Calculated properties

At the r²SCAN+rVV10 with independent particles and r²SCAN+rVV10's gap, where absorption reaches 1 per μm level, Na5MgSnSb (#59) shows a photon energy at which the absorption coefficient reaches 1 μm⁻¹ of 0.76 eV.
At the an independent-particle absorption spectrum (r²SCAN, shifted to HSE06's gap) level, PbCl2-type thorium dioxide shows a photon energy at which the absorption coefficient reaches 1 μm⁻¹ of 5.49 eV, a high-frequency dielectric constant ε∞ in the independent-particle approximation of 4.60, a long-wavelength birefringence in the independent-particle approximation of 0.022, a long-wavelength refractive index (IPA) of 2.14, a Δn at 589 nm (for hν < direct Eg) of 0.025 and a refractive index at 589 nm (for photon energies below the direct gap) of 2.18. When ThO2 (Fm-3m) is measured, the electronic permittivity is 4.3 (square of refractive index above lattice frequencies) and the refractive index is 2.2 (visible spectrum).
According to r²SCAN with independent particles and r²SCAN's gap, where absorption reaches 1 per μm, K2SiAs2 (#72) (remark: by direct transitions alone, 0.49 eV above the indirect gap) has a photon energy at which the absorption coefficient reaches 1 μm⁻¹ of 1.82 eV.
According to r²SCAN with independent particles and r²SCAN's gap, where absorption reaches 1 per μm, Zn2SnGeAs4 (I-4) has a photon energy at which the absorption coefficient reaches 1 μm⁻¹ of 0.64 eV.
At the an independent-particle absorption spectrum (r²SCAN, shifted to HSE06's gap) level, Pt3V2Se8 (Pbam) (remark: by direct transitions alone, 0.10 eV above the indirect gap) shows a photon energy at which the absorption coefficient reaches 1 μm⁻¹ of 0.92 eV.
At the r²SCAN with independent particles and HSE06's gap, where absorption reaches 1 per μm level, CaAsO2Cl (#11) (remark: by direct transitions alone, 0.64 eV above the indirect gap) shows a photon energy at which the absorption coefficient reaches 1 μm⁻¹ of 5.42 eV.
According to r²SCAN with independent particles and r²SCAN's gap, where absorption reaches 1 per μm, Rb3Ga5Al4 (#119) (remark: by direct transitions alone, 0.16 eV above the indirect gap) has a photon energy at which the absorption coefficient reaches 1 μm⁻¹ of 0.36 eV.
According to r²SCAN with independent particles and HSE06's gap, where absorption reaches 1 per μm, Nb2O5 (niobium pentoxide) (#10) (remark: by direct transitions alone, 0.98 eV above the indirect gap) has a photon energy at which the absorption coefficient reaches 1 μm⁻¹ of 4.17 eV.
At the r²SCAN with independent particles and HSE06's gap, where absorption reaches 1 per μm level, SbOCl (P21/c) (remark: by direct transitions alone, 0.21 eV above the indirect gap) shows a photon energy at which the absorption coefficient reaches 1 μm⁻¹ of 4.43 eV.
According to r²SCAN+rVV10 with independent particles and HSE06's gap, where absorption reaches 1 per μm, AgI2 (#12) (remark: by direct transitions alone, 0.60 eV above the indirect gap) has a photon energy at which the absorption coefficient reaches 1 μm⁻¹ of 2.43 eV.
At the an independent-particle absorption spectrum (r²SCAN, shifted to HSE06's gap) level, LuAlO3 (R3c) shows a photon energy at which the absorption coefficient reaches 1 μm⁻¹ of 7.11 eV, a high-frequency dielectric constant ε∞ in the independent-particle approximation of 3.73, a long-wavelength birefringence in the independent-particle approximation of 0.038, a long-wavelength refractive index (IPA) of 1.93, a Δn at 589 nm (for hν < direct Eg) of 0.038 and a refractive index at 589 nm (for photon energies below the direct gap) of 1.95. When LuAlO3 (Pnma) is measured, the refractive index is 1.94 (298 K, Ce-activated).
At the r²SCAN with independent particles and HSE06's gap, where absorption reaches 1 per μm level, CsCaTaO4 (#148) (gap: HSE06, wavelength: 589, thickness: 500) (remark: by direct transitions alone, 0.38 eV above the indirect gap) shows a photon energy at which the absorption coefficient reaches 1 μm⁻¹ of 5.99 eV.
According to r²SCAN+rVV10 with independent particles and HSE06's gap, where absorption reaches 1 per μm, AgCaTeF (#129) has a photon energy at which the absorption coefficient reaches 1 μm⁻¹ of 2.29 eV.
According to r²SCAN+rVV10 with independent particles and r²SCAN+rVV10's gap, where absorption reaches 1 per μm, B3 aluminum antimonide (remark: by direct transitions alone, 0.73 eV above the indirect gap) has a photon energy at which the absorption coefficient reaches 1 μm⁻¹ of 2.17 eV.
At the r²SCAN with independent particles and r²SCAN's gap, where absorption reaches 1 per μm level, Zn4N2Te (I-4) (remark: by direct transitions alone, 0.29 eV above the indirect gap) shows a photon energy at which the absorption coefficient reaches 1 μm⁻¹ of 1.56 eV.
At the r²SCAN+rVV10 with independent particles and HSE06's gap, where absorption reaches 1 per μm level, KCuS (#62) (remark: by direct transitions alone, 0.03 eV above the indirect gap) shows a photon energy at which the absorption coefficient reaches 1 μm⁻¹ of 2.98 eV.
At the r²SCAN+rVV10 with independent particles and HSE06's gap, where absorption reaches 1 per μm level, NbBrCl3 (#12) (remark: 0.59 eV above the gap) shows a photon energy at which the absorption coefficient reaches 1 μm⁻¹ of 2.62 eV.
According to an independent-particle absorption spectrum (r²SCAN+rVV10, shifted to HSE06's gap), K2Na2ZnP2 (#166) has a photon energy at which the absorption coefficient reaches 1 μm⁻¹ of 2.16 eV, a high-frequency dielectric constant ε∞ in the independent-particle approximation of 5.12, a difference in optical absorption threshold between polarizations of 0.66 eV and a calculated absorption onset relative to the band gap of 0.56 eV.
At the an independent-particle absorption spectrum (r²SCAN+D4, shifted to HSE06's gap) level, W2O3Cl6 (#35) (remark: by direct transitions alone, 0.08 eV above the indirect gap) shows a photon energy at which the absorption coefficient reaches 1 μm⁻¹ of 2.95 eV.
According to r²SCAN with independent particles and HSE06's gap, where absorption reaches 1 per μm, InGa3Se6 (P1) (gap: HSE06, wavelength: 1550, thickness: 500) has a photon energy at which the absorption coefficient reaches 1 μm⁻¹ of 2.07 eV.
At the r²SCAN with independent particles and HSE06's gap, where absorption reaches 1 per μm level, CsInF2 (#15) (remark: by direct transitions alone, 0.19 eV above the indirect gap) shows a photon energy at which the absorption coefficient reaches 1 μm⁻¹ of 3.46 eV.
At the r²SCAN+rVV10 with independent particles and HSE06's gap, where absorption reaches 1 per μm level, Pb3(CN2)S2 (#12) (gap: HSE06, wavelength: 589, thickness: 500) (remark: by direct transitions alone, 0.22 eV above the indirect gap) shows a photon energy at which the absorption coefficient reaches 1 μm⁻¹ of 2.39 eV.
According to r²SCAN+rVV10 with independent particles and HSE06's gap, where absorption reaches 1 per μm, SiBr2Cl4 (#5) (gap: HSE06, wavelength: 366, thickness: 500) has a photon energy at which the absorption coefficient reaches 1 μm⁻¹ of 2.02 eV.
According to r²SCAN with independent particles and HSE06's gap, where absorption reaches 1 per μm, Cs2CdTiSe4 (Fddd) has a photon energy at which the absorption coefficient reaches 1 μm⁻¹ of 3.31 eV.